crystal; space group; system; method; remark; E_surf [J/m^2]
K₃OBr (100); P4/mbm; 18.2 Å film; mBEEF; doubtful: it includes the strain energy of another functional's geometry; 0.29
GaNi₂AgF₈ (010); Cmmm; 10.1 Å film; r²SCAN+rVV10; doubtful: it includes the strain energy of another functional's geometry; 0.56
Ga₃ZnY₃Ge₂ (10-10); P-62m; 12.2 Å film; LDA; doubtful: it includes the strain energy of another functional's geometry; 1.24
Al₂InNi₃ (101); P4/mmm; 11.1 Å film; r2SCAN; -; 1.90
Ni₅Pt₃ (110); P4/mmm; 3.8 Å film; r2SCAN; -; 2.26
Ru₂USi₂ (100); I4/mmm; 8.2 Å film; SevenNet-l3i5 (machine-learned potential); not the ground state; 1.90
khatyrkite (CuAl₂); -; (101) face, 7.5 Å film; EAM (force field); -; 1.22
CuAg₂ (110); P4/nmm; 8.0 Å film; PBEsol; -; 1.24
AgTaHf (001); P4/nmm; 9.6 Å film; HSE06; doubtful: it includes the strain energy of another functional's geometry; 3.51
PtCoLa₂Ge₄ (010); Amm2; 6.4 Å film; PBEsol; -; 1.42
MgLaNi2P2; P-3m1; (11-20) surface, 7.9 Å film; PET-OMat-S (machine-learned potential); -; 0.99
Ga₃InBP₅ (11-20); R3m; 7.6 Å film; HISS; doubtful: it includes the strain energy of another functional's geometry; 0.64
Cu₃AgTi₂ (11-20); P3m1; 4.0 Å film; HSE06; doubtful: it includes the strain energy of another functional's geometry; 1.35
Rb2Cd2SSe2; C2/m; (110) surface, 8.1 Å film; PBEsol; -; 0.30
AgBa₂O₄ (001); I4/mmm; 19.3 Å film; r²SCAN-L; -; 0.52
SrZn; Pnma; (001) surface, 12.4 Å film; r2SCAN; -; 0.56
GaInPdBa (11-20); R3m; 8.9 Å film; optB88-vdW; doubtful: it includes the strain energy of another functional's geometry; 0.77
Os₂ErSi₂ (100); I4/mmm; 6.2 Å film; PBEsol; -; 2.53
InAg₃ (0001); P6₃/mmc; 9.5 Å film; PBEsol; -; 0.86
BaTiF₆ (barium fluorotitanate); R-3m; (11-20) face, 7.4 Å film; vdW-DF3-opt2; doubtful: it includes the strain energy of another functional's geometry; 0.31
YbBr₂ (ytterbium dibromide); Pnnm; (010) face, 10.1 Å film; SCAN+rVV10; -; 0.40
Zn₆Ag₃Au₂ (100); C2/m; 18.7 Å film; r²SCAN+SOC; doubtful: it includes the strain energy of another functional's geometry; 0.76
AlNiSc₂ (110); P4/mmm; 11.3 Å film; HSE06; doubtful: it includes the strain energy of another functional's geometry; 1.45
AlGaSrSe₄ (101); P4/nbm; 12.0 Å film; PBEsol+D3; doubtful: it includes the strain energy of another functional's geometry; 0.82
TaTiGe (001); I4/mmm; 14.1 Å film; HSE06; doubtful: it includes the strain energy of another functional's geometry; 1.61
CuAgO₂ (001); P2₁/c; 9.6 Å film; r2SCAN; -; 1.13
Al₂ZnSc₃ (110); P4/mmm; 7.0 Å film; r²SCAN+rVV10; doubtful: the cells may differ in a second way, such as a distortion that only some of them made, so their differences needn't come from the stated change; 1.59
NiRuGeSi (100); P2₁; 4.6 Å film; PBEsol; -; 2.18
Pd₂ZrO₆ (11-20); P-31m; 10.2 Å film; r²SCAN+D3(BJ); -; 1.98
AlFeMnMoV (11-20); R3m; 8.1 Å film; HISS; doubtful: it includes the strain energy of another functional's geometry; 3.14
Au₄Ca₃Ge₂ (110); C2/m; 8.2 Å film; HSE06; doubtful: it includes the strain energy of another functional's geometry; 0.93
Cs₂TeCl₄Br₂ (101); I4/mmm; 12.2 Å film; r2SCAN; -; 0.08